DFT-r2SCAN predicts that cubic ordered ZnTe₀.₁₂₅Se₀.₈₇₅ in F4̄3m, #216 has a rigidity modulus of 29 GPa and a Young's modulus of 76 GPa. r2SCAN+rVV10 predicts that CsSm2CuSe4 in Cmcm has a rigidity modulus of 27 GPa and a Young's modulus of 69 GPa.